Computed values

| formula | system | method | remark | result |
|---|---|---|---|---|
| acac* + H2O* → Hacac* + OH* on Mo(321) | Hacac: acetylacetone (enol), acac: acetylacetonate | harmonic transition-state theory on rev-vdW-DF2 | this method missed its lab check on barriers | log10 of the forward rate constant in s⁻¹ (200 °C, per site at unit coverages) 8.5; log10 of the forward rate constant in s⁻¹ (300 °C, per site at unit coverages) 9.1; log10 of the forward rate constant in s⁻¹ (400 °C, per site at unit coverages) 9.5; log10 of the backward rate constant in s⁻¹ (300 °C, per site at unit coverages) 5.7 |
| the reaction BF3* → BF2* + F* on Ir(211) | - | harmonic transition-state theory on optB88-vdW//rev-vdW-DF2 | the same calculation in rev-vdW-DF2 missed its lab check on barriers | log10 of the forward rate constant in s⁻¹ (200 °C) 7.8; log10 of the forward rate constant in s⁻¹ (300 °C) 8.4; log10 of the forward rate constant in s⁻¹ (400 °C) 8.9; log10 of the backward rate constant in s⁻¹ (300 °C, per site at unit coverages) 9.9; log10 of the reaction probability per collision from the gas (300 °C) -3.7 |
| NH(ads) + O(ads) → OH(ads) + N(ads) on Si-terminated tetragonal MoSi2(112) | - | harmonic transition-state theory on RPBE//rev-vdW-DF2 | - | log10 of the forward rate constant in s⁻¹ (200 °C, per site at unit coverages) 8.7; log10 of the forward rate constant in s⁻¹ (300 °C, per site at unit coverages) 9.5; log10 of the forward rate constant in s⁻¹ (400 °C, per site at unit coverages) 10.1 |
| H-transfer step from adsorbed CHCCHC to the Ru(10-15) surface, CHCCHC* → CCHCC* + H* | - | harmonic transition-state theory on RPBE//rev-vdW-DF2 | - | log10 of the forward rate constant in s⁻¹ (200 °C) 6.1; log10 of the forward rate constant in s⁻¹ (300 °C) 7.5; log10 of the forward rate constant in s⁻¹ (400 °C) 8.4; log10 of the backward rate constant in s⁻¹ (300 °C, per site at unit coverages) 5.8 |
| Al–Br bond cleavage in Al(N(CH3)2)Br* to give Al(N(CH3)2)* and Br* on Al-terminated Al3Ta(110) | - | harmonic transition-state theory on RPBE//rev-vdW-DF2 | - | log10 of the forward rate constant in s⁻¹ (200 °C) 5.7; log10 of the forward rate constant in s⁻¹ (300 °C) 6.8; log10 of the forward rate constant in s⁻¹ (400 °C) 7.7; log10 of the backward rate constant in s⁻¹ (300 °C, per site at unit coverages) 12.6 |
| decomposition of chemisorbed or physisorbed CH3C(CH2)CH3 to surface-bound CH3C(CH2)CH2 and H on Al/Rh-terminated RhAl(110) | - | harmonic transition-state theory on rev-vdW-DF2 | this method missed its lab check on barriers | log10 of the forward rate constant in s⁻¹ (200 °C) 6.8; log10 of the forward rate constant in s⁻¹ (300 °C) 8.0; log10 of the forward rate constant in s⁻¹ (400 °C) 8.8; log10 of the backward rate constant in s⁻¹ (300 °C, per site at unit coverages) 6.0; log10 of the reaction probability per collision from the gas (300 °C) -1.7 |
| elementary step cyclo[CH(SiH)CHCHCHCH]* → C5H5* + SiH* on C49-TiSi2(021) (Si termination, cell axes a < c < b) | - | harmonic transition-state theory on r2SCAN+rVV10//rev-vdW-DF2 | the same calculation in rev-vdW-DF2 missed its lab check on barriers | log10 of the forward rate constant in s⁻¹ (200 °C) 7.0; log10 of the forward rate constant in s⁻¹ (300 °C) 8.3; log10 of the forward rate constant in s⁻¹ (400 °C) 9.2; log10 of the backward rate constant in s⁻¹ (300 °C, per site at unit coverages) 8.0 |
| the reaction SiCl2CH3* → SiClCH3* + Cl* on Ni-terminated δ-Ni2Si(100) (axes b < a < c) | - | harmonic transition-state theory on rev-vdW-DF2 | this method missed its lab check on barriers | log10 of the forward rate constant in s⁻¹ (200 °C) 10.0; log10 of the forward rate constant in s⁻¹ (300 °C) 10.5; log10 of the forward rate constant in s⁻¹ (400 °C) 10.8; log10 of the backward rate constant in s⁻¹ (300 °C, per site at unit coverages) 9.8 |